| Formula | Symmetry | System | Functional | Remark | Result |
|---|---|---|---|---|---|
| Zr2Sn2PtS10 | P-3m1 | under 0.5 GPa pressure | HSE06+D3(BJ) | - | lowest zone-centre optic mode frequency (negative when imaginary) 20.70 cm-1 |
| ZnSb2Se | R3m | on the lattice of ZnSb2Te | PBEsol+D3 | - | lowest zone-centre optic mode frequency (negative when imaginary) 32.84 cm-1 |
| RbO2Cl | Cmcm | - | r²SCAN+D4 | - | lowest zone-centre optic mode frequency (negative when imaginary) 27.48 cm-1; relative permittivity εr (electronic contribution, averaged over directions) 2.485; static refractive index n(0) averaged over directions 1.576 |
| LiTlS | P3m1 | - | r²SCAN | - | lowest zone-centre optic mode frequency (negative when imaginary) 101.0 cm-1; relative permittivity εr (electronic contribution, averaged over directions) 5.910; static refractive index n(0) averaged over directions 2.431; refractive index difference ne − no -0.035 |
| SrRu2S4O2 | C2 | - | MACE-MPA-0 (machine-learned potential) | doubtful: it relaxed to a cell whose proportions differ from the given one's by over 8% | lowest zone-centre optic mode frequency (negative when imaginary) -33.70 cm-1 |
| ScPtLi2 | P4/mmm | under 10 GPa pressure | GGA-PBEsol | - | lowest zone-centre optic mode frequency (negative when imaginary) 114.4 cm-1 |
| K2PbI4 | C2/m | in the Rb2PbI4 lattice | GGA-PBEsol | - | lowest zone-centre optic mode frequency (negative when imaginary) 31.94 cm-1 |
| GaSb3Se3Te3 | Pm | - | rVV10 | - | lowest zone-centre optic mode frequency (negative when imaginary) -43.89 cm-1 |
| magnesium telluride | R-3m | under biaxial strain of -0.5% in the (0001) plane | rev-vdW-DF2 | - | lowest zone-centre optic mode frequency (negative when imaginary) 60.88 cm-1 |
| ScGa2AlN4 | I-4 | - | r²SCAN | - | lowest zone-centre optic mode frequency (negative when imaginary) 209.7 cm-1; relative permittivity εr (electronic contribution, averaged over directions) 5.495; static refractive index n(0) averaged over directions 2.344; refractive index difference ne − no 0.007 |
| BaIrNiAg | R3m | - | GGA-PBEsol | - | lowest zone-centre optic mode frequency (negative when imaginary) 56.60 cm-1; phonon-limited basal-plane resistivity at 300 K 17.24 μΩ·cm; c-axis ρe-ph at 300 K 32.64 μΩ·cm; electron-phonon coupling constant λ 0.128; electron mean free path (EMFP) at 300 K 18.77 nm |
| PdCu2 | C2/m | -1.2% uniaxial strain along [100] | MACE-MPA-0 (machine-learned potential) | - | lowest zone-centre optic mode frequency (negative when imaginary) 100.2 cm-1 |
| Rb2NaTa3O9 | P-3m1 | in the K2NaTa3O9 lattice | GGA-PBEsol | - | lowest zone-centre optic mode frequency (negative when imaginary) 39.04 cm-1; relative permittivity εr (electronic contribution, averaged over directions) 5.518; static refractive index n(0) averaged over directions 2.349; refractive index difference ne − no -0.001 |
| BaCuP | P6_3/mmc | - | r²SCAN | - | lowest zone-centre optic mode frequency (negative when imaginary) 72.35 cm-1 |
| TiTaGaC | P-3m1 | under biaxial strain of +1.5% in the (0001) plane | MACE-MPA-0 (machine-learned potential) | - | lowest zone-centre optic mode frequency (negative when imaginary) 74.29 cm-1 |
| MgCu4Sn | F-43m | - | PET-OMAD-S (machine-learned potential) | - | lowest zone-centre optic mode frequency (negative when imaginary) 69.65 cm-1 |
| TiSnS2Te2 | P3m1 | - | r²SCAN+D3(BJ) | - | lowest zone-centre optic mode frequency (negative when imaginary) 23.72 cm-1 |
| TiRu2RhAl2 | Cmmm | +2.4% strain along [010], no Poisson relaxation | HSE | - | lowest zone-centre optic mode frequency (negative when imaginary) 135.7 cm-1 |
| In4B2As3Sb3 | P3m1 | - | PET-OMat-S (machine-learned potential) | - | lowest zone-centre optic mode frequency (negative when imaginary) 23.58 cm-1 |
| B3P2N | P3m1 | - | HSE | - | lowest zone-centre optic mode frequency (negative when imaginary) 143.2 cm-1 |
| CaB2TiO6 | R-3c | - | HISS+SOC | - | lowest zone-centre optic mode frequency (negative when imaginary) 72.04 cm-1 |
| ordered BeBr1.5I0.5 | Cm | - | rVV10 | - | lowest zone-centre optic mode frequency (negative when imaginary) 49.58 cm-1 |
| NiNb | P2_1/m | - | BEEF-vdW | - | lowest zone-centre optic mode frequency (negative when imaginary) 94.64 cm-1 |
| Mg2CdHgTe4 | P3m1 | +2% biaxial strain in (0001), no Poisson relaxation | GGA-PBEsol | - | lowest zone-centre optic mode frequency (negative when imaginary) 22.27 cm-1 |